Computed values

HSE06 predicts that Pt3 Ti2 Zn2 (R-3m) (remark: doubtful: it includes the strain energy of another functional's geometry) has a ΔE_f of -0.83 eV per atom.

PBEsol predicts that a neutral In vacancy in In6GaN7 (R-3) (28-atom cell, from the pure elements) has a formation energy E_f of 3.64 eV.

OFR2 gives the point defect W_V[0] in B6 V2 W1 (P6/mmm) (27-atom cell, from the pure elements) (remark: doubtful: it includes the strain energy of another functional's geometry) a formation energy E_f of 2.13 eV.

AM05 predicts that the point defect Pd_Cm[0] in CmPd3 (Pm-3m) (32-atom cell) has a spin polarization near the Fermi level of 0.91 %, a total magnetic moment per cell of 7.495 μB and a maximum local spin moment of 6.678 μB.

PBEsol+DMFT gives the point defect Cu_V in magnesium orthovanadate (Mg3V2O8) (Cmce) (1 in 4) a largest persistent d-electron local moment in the paramagnet of 0.013 μB and a maximum equal-time d-shell moment of 0.595 μB.

HSE12 gives the (10-10) As1 Mg1 Ru1 surface (P-62m) (5.8 Å film) a calculated energy gap of 0.00 eV.

LDA predicts that a nanosheet of Al1 In1 S2 Se1 (Cmc21) (2 layers) has an ionization potential of 6.60 eV.

r2SCAN gives ordered Ba0.5Sr0.5Te (R-3m) a lattice parameter along the a axis of 4.866 Å and a c-axis lattice parameter of 23.86 Å.